compound	space group	theory	mean Fermi velocity [10⁵ m/s]
CGaHf2	R3m	DFT (PBEsol)	5.867